Calculated properties

Within r2SCAN meta-GGA, the (110) surface of IrNi5Zn4 in P4/mmm, tetragonal (film 3.7 angstroms in thickness) is found to have a nearest-neighbor distance averaged over all atoms of 2.418 angstrom, a slab thickness between the outermost nuclei of 2.431 angstrom and a closest atom–atom distance of 2.346 angstrom. The (11-20) surface of SrY2S3 in P-3m1, trigonal (film 7.9 angstroms in thickness) was studied in r2SCAN meta-GGA, where its nearest-neighbor distance averaged over all atoms equals 2.745 angstrom, its slab thickness between the outermost nuclei equals 6.104 angstrom and its closest atom–atom distance equals 2.640 angstrom. Within DFT (PBEsol), the (110) surface of VTiSi4 in F222, orthorhombic (film 4.0 angstroms in thickness) is found to have a nearest-neighbor distance averaged over all atoms of 2.484 angstrom, a slab thickness between the outermost nuclei of 2.334 angstrom and a closest atom–atom distance of 2.438 angstrom. Within r2SCAN meta-GGA, the (110) surface of Y6AsN2S2 in C2/m, monoclinic (film 10.6 angstroms in thickness) is found to have a nearest-neighbor distance averaged over all atoms of 2.431 angstrom, a slab thickness between the outermost nuclei of 9.438 angstrom and a closest atom–atom distance of 2.176 angstrom. Within r2SCAN meta-GGA, a 2D form of Hf2ZrPbS4Te4 is found to have a nearest-neighbor distance averaged over all atoms of 2.665 angstrom, a thickness between the outermost atoms of 3.749 angstrom, a unit-cell edge length a of 7.883 angstrom, a unit-cell parameter b of 13.37 angstrom, a mean nearest-neighbour (NN) distance of zirconium for a coordination number of 4 of 2.570 angstrom and a mean nearest-neighbour (NN) distance of lead for a coordination number of 4 of 2.817 angstrom. A (110)-cut slab of Sc3Pd2Zn (thickness ~9 Å, Au replacing the outermost Pd atoms) was studied in DFT (PBEsol), where its nearest-neighbor distance averaged over all atoms equals 2.787 angstrom, its thickness between the outermost atoms equals 7.216 angstrom and its nearest-neighbor distance between a substituted site and the rest of the film equals 2.745 angstrom. Within r2SCAN meta-GGA, the (11-20) surface of ordered In0.2Ga0.8As0.2Sb0.8 in R3m, rhombohedral (film 8.6 angstroms in thickness) is found to have a nearest-neighbor distance averaged over all atoms of 2.603 angstrom, a slab thickness between the outermost nuclei of 7.687 angstrom and a closest atom–atom distance of 2.419 angstrom. Within r2SCAN meta-GGA, the (100) surface of MnPtCu2 in I4/mmm, tetragonal (film 3.7 angstroms in thickness) is found to have a nearest-neighbor distance averaged over all atoms of 2.546 angstrom, a slab thickness between the outermost nuclei of 2.249 angstrom and a closest atom–atom distance of 2.538 angstrom.